Computed values

Si(111) covered by 1 ML Cl (one per top Si atom), etch step (*Si)3SiCl + H(g) → (*Si)2SiHCl + *Si• (H• breaking the Si-Si back bond), 1.15 nm² surface cell by transition-state theory on rev-vdW-DF2//r2SCAN+rVV10 (remark: r2SCAN+rVV10 missed its lab check on barriers; semilocal DFT tends to lower or remove radicals' barriers; the saddle may be that of another motion) → log10 of the rate of crossing the barrier in s⁻¹ (from the gas at 1 Torr, per free site, 25 °C) 2.0, log10 of the rate of crossing the barrier in s⁻¹ (from the gas at 1 Torr, per free site, 250 °C) 3.3, log10 of the rate of crossing the barrier in s⁻¹ (from the gas at 1 Torr, per free site, 600 °C) 4.0
added Pt atom in a-Si2N2O, q = +1, average of the lowest-energy sites of the cells by r2SCAN (remark: this method missed its lab check; a learned potential made the glass; the guest binds to a flaw of the glass in some cells) → distance from Pt to its nearest atom 2.01 Å
4H-silicon carbide, P–Ti complex (P_C–Ti_Si), 4H polytype, charge 0, spin 1/2, on the quasi-cubic site of C and the quasi-cubic site of Si, about Cs symmetry, nucleus: Ti with 4 C at 1.97 to 2.40 Å, 1 P at 2.36 Å and 1 Si at 2.63 Å, part of the defect and with the most spin by DD-PBE0 on HSE06 geometries (remark: transition-metal guests' couplings missed their lab check; not fully relaxed; the orbital term is left out, and may be large) → axial ⁴⁷Ti hyperfine coupling b (A∥ = a + 2b) 10.3 MHz
bare Mo(110), band of the antisymmetric C-H stretch of CH3 bonded to three Mo (the higher in wavenumber of 2 such; one mode per cell) at the reacting site after the step AlMe3 → AlMe2* + Me*, 1.1 nm² cell by r2SCAN+rVV10 (remark: the product may have lower forms) → mean length of the stretching bonds 1.113 Å, Cartesian force constant between the bond's two atoms (along the bond) 25.6 eV/Å²
SiHCl3* dissociation into SiCl3* and H* on Si-terminated NiSi2(111) with 15.6 preadsorbed Ni atoms per nm², surface cell area 1.15 nm² by rev-vdW-DF2 (remark: this method missed its lab check on clean surfaces' barriers; only an estimate, as no saddle converged; a reactant or product has no intact minimum) → reverse activation barrier from the separately adsorbed products 0.03 eV, energy of the transition state relative to the gas-phase reactant -1.65 eV, energy of the transition state less that on the clean surface, both relative to the gas -1.77 eV
ZnO (zinc oxide), Ru substitutional on Zn (Ru_Zn), charge 0, spin 2, about Cs symmetry, nucleus: Zn with 4 O at 1.96 to 1.98 Å, 3.13 Å from the atom with the most spin, mean of 2 alike by PBEsol on HSE06 geometries (remark: the isotropic part lacks core polarization) → isotropic ⁶⁷Zn hyperfine coupling a -0.50 MHz, axial ⁶⁷Zn hyperfine coupling b (A∥ = a + 2b) -0.23 MHz
indium zinc oxide (amorphous, 1 In per 2 Zn), O atom (bonded to 1 In and 3 Zn; 3.67 Å from the defect) at an O vacancy holding one H (charge +1; as H on metal; the missing O was bonded to 1 In and 3 Zn; nearest metals Zn at 1.9 Å, Zn at 1.9 Å, In at 2.4 Å, Zn at 2.8 Å and In at 3.0 Å) by r2SCAN (remark: such values missed their lab check; a learned potential made the glass; includes a lasting rearrangement of the glass) → quadrupole coupling C_Q of ¹⁷O 2.29 MHz, field-gradient asymmetry η 0.29
Ta2AlC [P63/mmc], Li migration by the vacancy mechanism, on Al's site, paired with a vacancy of Al by PBEsol on r2SCAN geometries (remark: the same calculation in r2SCAN missed its lab check) → activation energy of diffusion at a fixed vacancy concentration 0.95 eV